Q: What does GGA-PBEsol give for Ta3AuZn2 (P4/mmm) (on the lattice of Ta3CuZn2)?
A: The density of electronic states g(E) within roughly 0.2 eV on either side of the Fermi level is 0.461 states/eV per atom.

Task: estimate the TPSS result for Zr₈CN (Fm-3m, #225).
Answer: computed VBM–CBM gap 0.0 eV

Task: estimate the GGA-PBEsol result for ordered CdPbS₁.₅Te₀.₅ (R3m, #160).
Answer: formation energy from the elements -0.4 eV/atom

Q: What does GGA-PBEsol give for ordered Hg₀.₂Zn₀.₈Te (Imm2, #44)?
A: The hole effective mass (harmonic mean over directions) is 0.151 m₀, the Hill shear modulus is 21.67 GPa, the Hill-averaged Young's modulus is 56.56 GPa, the VRH Poisson's ratio is 0.305 and the longitudinal sound velocity vl (polycrystalline) is 3.506 km/s.

Q: What does PET-OMat-S (machine-learned potential) give for Fe2CoPtNi2 (P4mm) (-1.6% biaxial strain in the (110) plane)?
A: The cell volume per atom is 12 Å³/atom.

Q: What does r²SCAN give for Ru2CuAl3 (P3m1) (on the lattice of Ag2CuAl3)?
A: The density of electronic states g(E) within roughly 0.2 eV on either side of the Fermi level is 0.615 states/eV per atom, the isotropically averaged Drude plasma energy is 3.196 eV, the ωp (basal plane) is 3.819 eV, the free-carrier plasma energy in the c direction is 1.218 eV, the product of resistivity and electron mean free path, averaged over directions is 17.39 10⁻¹⁶ Ω m² and the ρ0λ within the basal plane is 12.46 10⁻¹⁶ Ω m².

Task: estimate the GGA-PBEsol result for Be₂Cd₂HgTe₅ (R3m, #160).
Answer: lowest zone-center optical phonon frequency (negative if imaginary) 17.34 cm⁻¹

Q: What does r²SCAN give for Sc4As3Te (Cmmm)?
A: The density of electronic states g(E) within roughly 0.2 eV on either side of the Fermi level is 0.274 states/eV per atom.

Q: What does PET-OMat-S (machine-learned potential) give for GaAl₅N₆ (P3m1, #156) (-3% uniaxial strain along [0001])?
A: The directionally averaged lattice thermal conductivity κL at room temperature is 121.8 W m⁻¹ K⁻¹, the phonon thermal conductivity κph in the plane normal to c at room temperature is 150.3 W m⁻¹ K⁻¹, the c-axis lattice thermal conductivity at room temperature is 64.80 W m⁻¹ K⁻¹ and the isotopically pure lattice thermal conductivity κ_pure at room temperature, averaged over x, y and z is 125.9 W m⁻¹ K⁻¹.

Task: estimate the PET-MAD-S 1.6 (machine-learned potential) result for In₂SnBi₂ (C2/m, #12) (+1% biaxial strain in the (100) plane) (remark: doubtful: it relaxed to a cell whose proportions differ from the given one's by over 8%; without LO-TO splitting).
Answer: highest phonon wavenumber at q = 0 (without LO–TO splitting) 138 cm⁻¹

Q: What does HSE06 give for ordered BiSbS₀.₅Te₂.₅ (R3m, #160)?
A: The computed direct gap Eg,dir is 0.679 eV and the hole effective mass (harmonic mean over directions) is 0.316 m₀.

Q: What does r2SCAN+D3(BJ)-ATM give for CsBi₂F₇ (Cmmm, #65)?
A: The cell volume per atom is 19 Å³/atom.

Q: What does GGA-PBEsol give for TaRu₃In₂ (P4/mmm, #123) (remark: without LO-TO splitting)?
A: The highest phonon wavenumber at q = 0 (without LO–TO splitting) is 241 cm⁻¹.

Task: estimate the rev-vdW-DF2 result for BaHfS₃ (C2/m, #12).
Answer: average electron effective mass 0.20 m₀

Task: estimate the r²SCAN result for K₂AgI₂Br (Immm, #71).
Answer: hole effective mass (harmonic mean over directions) 0.986 m₀

Q: What does GGA-PBEsol give for Na₂La₄Ta₂S₁₁O (P1, #1)?
A: The computed direct gap Eg,dir is 1.417 eV.

Task: estimate the r²SCAN result for CaPdZn₆ (P4/mmm, #123).
Answer: formation energy from the elements -0.2 eV/atom

Task: estimate the r2SCAN+SOC result for Au4CuIn (C2/m).
Answer: formation energy from the elements -0.1 eV/atom

Task: estimate the SevenNet-l3i5 (machine-learned potential) result for BeZnB (F-43m, #216).
Answer: cell volume per atom 11 Å³/atom

Q: What does HSE06 give for CaIn₂Te₄ (I4/m, #87)?
A: The computed direct gap Eg,dir is 2.362 eV.

Q: What does r²SCAN give for Zr₂AgAl (P4/mmm, #123) (+1.5% uniaxial strain along [110], other dimensions held) (remark: without LO-TO splitting)?
A: The highest phonon wavenumber at q = 0 (without LO–TO splitting) is 295 cm⁻¹.

Q: What does r²SCAN give for GeSi₅ (Imm2, #44)?
A: The Hill shear modulus is 67.53 GPa, the Hill-averaged Young's modulus is 163.2 GPa, the VRH Poisson's ratio is 0.208, the empirical Vickers hardness estimate is 10.20 GPa and the longitudinal sound velocity vl (polycrystalline) is 7.984 km/s.

Q: What does AM05+U+SOC give for K₂MnCl₄Br₂ (I4/mmm, #139)?
A: The max. atomic spin moment ms is 3.505 μ_B and the maximum absolute local orbital moment is 0.003 μ_B.

Task: estimate the HSE06 result for Nb8Cu (I4/mmm).
Answer: computed VBM–CBM gap 0.0 eV

Q: What does SG4 give for Bi₂GeS (I-42d, #122) (remark: doubtful: it relaxed to a cell whose proportions differ from the given one's by over 8%; without LO-TO splitting)?
A: The highest phonon wavenumber at q = 0 (without LO–TO splitting) is 215 cm⁻¹.

Q: What does HISS give for Ti₃Cr₂ (R-3m, #166) (on the lattice of Ti3Mo2)?
A: The lowest zone-center optical phonon frequency (negative if imaginary) is -106.4 cm⁻¹.

Task: estimate the LDA result for InSc₂N₃ (I-4m2, #119).
Answer: cell volume per atom 14 Å³/atom

Task: estimate the GGA-PBEsol result for Ti₂GaC (R3m, #160) (remark: without LO-TO splitting).
Answer: highest phonon wavenumber at q = 0 (without LO–TO splitting) 669 cm⁻¹

Q: What does r²SCAN give for Cs₂ZnO₂ (Ibam, #72)?
A: The formation energy from the elements is -1.4 eV/atom.

Task: estimate the HSE06 result for L12 MnNi3 (Pm-3m) (+1.6% biaxial strain in the (001) plane, other dimensions held).
Answer: density of electronic states g(E) within roughly 0.2 eV on either side of the Fermi level 0.344 states/eV per atom, spin polarization around the Fermi energy -26.83 %, max. atomic spin moment ms 3.991 μ_B, strain energy Es 5.819 meV atom⁻¹ and half-trace of the in-plane stress tensor (compression negative) 4.651 GPa
Measurements on unstrained MnNi3 (Pm-3m) find an ordered moment of 3.2 μB (for Mn, ordered alloy).

Q: What does HSE06 give for Ca₃Hf₂ZrSb₆ (Cm, #8)?
A: The density of electronic states g(E) within roughly 0.4 eV on either side of the Fermi level is 0.207 states/eV per atom and the mixing energy relative to CaZrSb₂ and CaHfSb₂ in the R3m structure is 0.195 meV atom⁻¹.

Q: What does GGA-PBEsol give for TaNi₅ (P-62m, #189) (-4.5% uniaxial strain along [0001], other dimensions held)?
A: The density of electronic states g(E) within roughly 0.2 eV on either side of the Fermi level is 0.702 states/eV per atom, the strain energy Es is 32.41 meV atom⁻¹ and the uniaxial stress σ (positive in tension) is -21.46 GPa.